Computed values

amorphous InGaZnO4 of low density (5.24 g/cm³), O atom (bonded to 1 In, 1 Ga and 2 Zn; 3.99 Å from the defect) at interstitial H (charge -1; as a hydroxyl; nearest metals Zn at 2.5 Å, In at 2.7 Å, Zn at 2.7 Å, Ga at 3.0 Å and Zn at 3.2 Å) / LAK on r²SCAN geometries (remark: such values missed their lab check; a learned potential made the glass; metals trap two of the electrons, and in HSE06 such forms are almost never as stable as charge +1; includes a lasting rearrangement of the glass) / ¹⁷O QCC (C_Q) 2.03 MHz
amorphous In-Ga-Zn-O (In:Ga:Zn = 2:1:1), O atom (bonded to 2 In and 1 Ga; 3.42 Å from the defect) at an O vacancy holding one H (charge +1; as H on metal; the missing O was bonded to 3 In and 1 Zn; nearest metals Zn at 1.9 Å, In at 2.1 Å, In at 2.5 Å, In at 2.6 Å and Zn at 3.5 Å) / LAK on r²SCAN geometries (remark: such values missed their lab check; a learned potential made the glass) / ¹⁷O QCC (C_Q) 3.74 MHz
amorphous In-Ga-Zn-O (In:Ga:Zn = 4:2:3), O atom (bonded to 1 In, 1 Ga and 1 Zn at 1.84 to 2.09 Å), defect-free quenched configuration #1 / LAK on r²SCAN geometries (remark: such values missed their lab check; a learned potential made the glass) / ¹⁷O QCC (C_Q) 3.98 MHz
amorphous In-Ga-Zn oxide (In:Ga:Zn = 3:1:2), O atom (bonded to 2 In, 1 Ga and 1 Zn; to 1 In, 1 Ga and 1 Zn without the defect; 3.07 Å from the defect) at an O vacancy (charge +2; the missing O was bonded to 2 In and 1 Ga; nearest metals In at 2.2 Å, In at 2.5 Å, Ga at 3.0 Å, Ga at 3.1 Å and In at 3.3 Å) / LAK on r²SCAN geometries (remark: such values missed their lab check; a learned potential made the glass; includes a lasting rearrangement of the glass; the sign means little, as η is near 1) / ¹⁷O QCC (C_Q) -1.84 MHz
amorphous In-Ga oxide (In:Ga = 1:1), O atom (bonded to 2 In and 2 Ga; 3.11 Å from the defect) at an O vacancy holding two H (charge +2; as one H on metal and a hydroxyl; the missing O was bonded to 1 In and 2 Ga; nearest metals In at 2.0 Å, Ga at 2.2 Å, Ga at 2.2 Å, Ga at 3.2 Å and In at 3.3 Å) / HSE06 on r²SCAN geometries (remark: such values missed their lab check; a learned potential made the glass; the structure isn't a minimum in HSE06) / ¹⁷O QCC (C_Q) 4.11 MHz
amorphous In-Ga-Zn-O (In:Ga:Zn = 2:2:1), O atom (bonded to 1 In and 2 Ga at 1.81 to 2.12 Å), defect-free quenched configuration #2 / r²SCAN (remark: such values missed their lab check; a learned potential made the glass) / ¹⁷O QCC (C_Q) -4.22 MHz / asymmetry parameter η of the electric field gradient tensor 0.85
amorphous In-Ga-Zn-O (In:Ga:Zn = 1:3:2), O atom (bonded to 2 Ga and 1 Zn; 3.80 Å from the defect) at interstitial H (charge -1; as a hydroxyl; nearest metals Ga at 2.3 Å, Zn at 2.6 Å, Ga at 2.7 Å, Zn at 2.9 Å and Zn at 3.3 Å) / r²SCAN (remark: such values missed their lab check; a learned potential made the glass; metals trap two of the electrons, and in HSE06 such forms are almost never as stable as charge +1) / ¹⁷O QCC (C_Q) 4.54 MHz / asymmetry parameter η of the electric field gradient tensor 0.60
amorphous In-Ga-Zn-O (In:Ga:Zn = 1:1:2), O atom (bonded to 1 In and 3 Zn; 3.57 Å from the defect) at an O vacancy (charge +2; the missing O was bonded to 1 In, 1 Ga and 2 Zn; nearest metals Zn at 1.7 Å, In at 2.3 Å, Ga at 2.5 Å, Zn at 3.1 Å and Zn at 3.3 Å) / LAK on r²SCAN geometries (remark: such values missed their lab check; a learned potential made the glass; includes a lasting rearrangement of the glass) / ¹⁷O QCC (C_Q) -1.61 MHz
amorphous In-Ga-Zn-O (In:Ga:Zn = 1:3:6), O atom (bonded to 1 Ga and 3 Zn; 2.95 Å from the defect) at an O vacancy (charge 0; the missing O was bonded to 1 In and 2 Zn; nearest metals Zn at 1.6 Å, Zn at 1.7 Å, In at 1.9 Å, Zn at 3.0 Å and Zn at 3.0 Å) / r²SCAN (remark: such values missed their lab check; a learned potential made the glass) / ¹⁷O QCC (C_Q) 2.14 MHz / asymmetry parameter η of the electric field gradient tensor 0.33
amorphous In-Ga-Zn oxide (In:Ga:Zn = 1:2:1), O atom (bonded to 2 In, 1 Ga and 1 Zn; 3.90 Å from the defect) at interstitial H (charge +1; as a hydroxyl; nearest metals Ga at 2.4 Å, Zn at 2.7 Å, In at 2.7 Å, Ga at 2.8 Å and In at 3.0 Å) / r²SCAN (remark: such values missed their lab check; a learned potential made the glass) / ¹⁷O QCC (C_Q) -1.91 MHz / asymmetry parameter η of the electric field gradient tensor 0.55
amorphous In-Ga-Zn-O (In:Ga:Zn = 4:1:1), O atom (bonded to 3 In and 1 Ga; 2.25 Å from the defect) at interstitial H (charge -1; as H on metal; nearest metals In at 1.7 Å, In at 2.1 Å, In at 3.1 Å, Ga at 3.2 Å and Ga at 3.4 Å) / HSE06 on r²SCAN geometries (remark: such values missed their lab check; a learned potential made the glass; usually not the lowest form at this charge) / ¹⁷O QCC (C_Q) 1.96 MHz